Calculated properties

With DFT-PBEsol, we obtain for the band of the Si-O stretch of O bonded to Ga and Si (mixed with the Ga-O stretch of O bonded to Ga and Si; one mode per cell) at the reacting site before the step Ga-O-H* + HfCl4 → Ga-O-HfCl3* + HCl (earlier: GaMe3 binds at O-H and loses Me as CH4, then H2O replaces the grafted group's Me with OH, releasing CH4 (twice)) on α-cristobalite SiO2(101) with 4.9 single silanols per nm² (1.6 nm² cell) (remark: such values missed their lab check in r2SCAN+rVV10; another conformer than in r2SCAN+rVV10) a harmonic frequency ω of 1045 cm⁻¹.